According to PET-MAD-S 1.6 (machine-learned potential), InIr$_7$ in Fm$\bar{3}$m has a frequency of the lowest Γ-point optical mode (negative values denote imaginary frequencies) of 79.38 1/cm.

At the PBEsol+D3(BJ) level, CaS3 in Aea2 shows a frequency of the lowest Γ-point optical mode (negative values denote imaginary frequencies) of -39.54 1/cm.

At the PBEsol level, lithium zinc phosphide in P4/nmm shows a frequency of the lowest Γ-point optical mode (negative values denote imaginary frequencies) of 122.9 1/cm.

According to HSE06, Cu6SnWSe4S4 in Imm2 (+1.6% biaxial strain in the (010) plane) has a frequency of the lowest Γ-point optical mode (negative values denote imaginary frequencies) of 50.70 1/cm.

At the HSE06 level, In$_2$Pt in Fm$\bar{3}$m (+2.25% uniaxial strain along [110]) shows a frequency of the lowest Γ-point optical mode (negative values denote imaginary frequencies) of 128.3 1/cm.

At the MACE-MPA-0 (machine-learned potential) level, ordered Zn0.2Cd0.8S0.2Se0.2Te0.6 in Cm, monoclinic shows a frequency of the lowest Γ-point optical mode (negative values denote imaginary frequencies) of 35.78 1/cm.

At the PET-MAD-S 1.6 (machine-learned potential) level, MoPdZr$_2$ in P4/mmm shows a frequency of the lowest Γ-point optical mode (negative values denote imaginary frequencies) of 101.8 1/cm.

At the optB88-vdW level, rock-salt InN in Fm-3m (-2.4% biaxial strain in the (110) plane, other dimensions held) shows a frequency of the lowest Γ-point optical mode (negative values denote imaginary frequencies) of 270.2 1/cm.

According to PBEsol, γ-iron disilicide has a frequency of the lowest Γ-point optical mode (negative values denote imaginary frequencies) of 311.1 1/cm.

According to MACE-MPA-0 (machine-learned potential), Pd3AgCu2 in P-3m1 has a frequency of the lowest Γ-point optical mode (negative values denote imaginary frequencies) of 46.34 1/cm.

According to PBEsol, Y2Sc6N in Fm-3m has a frequency of the lowest Γ-point optical mode (negative values denote imaginary frequencies) of 91.12 1/cm, an electron-phonon coupling parameter of 0.701 and an electronic MFP λ$_e$ (T = 300 K) of 1.547 nm.

At the PBEsol level, Al$_3$Fe$_2$Ga in C2 shows a frequency of the lowest Γ-point optical mode (negative values denote imaginary frequencies) of 112.6 1/cm.

According to PBEsol, Fe$_2$Gd$_2$Mn in Immm (at 2.5 GPa) has a frequency of the lowest Γ-point optical mode (negative values denote imaginary frequencies) of 105.6 1/cm.

According to PBEsol, C$_2$V$_3$ in R$\bar{3}$c has a frequency of the lowest Γ-point optical mode (negative values denote imaginary frequencies) of 175.5 1/cm, a phonon-induced electrical resistivity parallel to the basal plane at 300 K of 72.98 μΩ cm, a phonon-limited electrical resistivity ρ$_c$ at 300 K of 25.43 μΩ cm, an electron-phonon coupling parameter of 0.636 and an electronic MFP λ$_e$ (T = 300 K) of 2.490 nm.

According to r²SCAN, LaNiGe2Sn in I4mm (on the lattice of LaPtGe2Sn) has a frequency of the lowest Γ-point optical mode (negative values denote imaginary frequencies) of 75.97 1/cm.

According to r²SCAN, C$_4$SiTiV$_2$ in P3m1 (on the lattice of Ta2TiSiC4) has a frequency of the lowest Γ-point optical mode (negative values denote imaginary frequencies) of 108.1 1/cm.